Simulation summary

compound  symmetry  theory  result
Cs3Sr2CaBr9  P-3m1  r2SCAN+rVV10  electric field gradient V_zz at Sr -0.109 ×10²¹ V/m²; EFG asymmetry (Sr) 0.00; magnitude of the Sr quadrupole coupling constant 0.806 MHz; highest pure quadrupole resonance frequency of strontium 0.134 MHz; electric field gradient V_zz at Ca 0.07 ×10²¹ V/m²; EFG asymmetry (Ca) 0.00
ScPd5Cu2  Pbam  DFT-r2SCAN  electric field gradient V_zz at Sc 1.19 ×10²¹ V/m²; EFG asymmetry (Sc) 0.54; magnitude of the Sc quadrupole coupling constant 6.32 MHz; highest pure quadrupole resonance frequency of scandium 1.31 MHz; electric field gradient V_zz at Cu -1.56 ×10²¹ V/m²; EFG asymmetry (Cu) 0.57
Na₃LiTeO₅  P1̄  DFT-r2SCAN  electric field gradient V_zz at Li 0.121 ×10²¹ V/m²; EFG asymmetry (Li) 0.77; magnitude of the Li quadrupole coupling constant 0.117 MHz; highest pure quadrupole resonance frequency of lithium 0.064 MHz; electric field gradient V_zz at Te 8.56 ×10²¹ V/m²; EFG asymmetry (Te) 0.92
Sr₃YIn₄  P4/mmm  DFT-r2SCAN  electric field gradient V_zz at Y 4.55 ×10²¹ V/m²; EFG asymmetry (Y) 0.00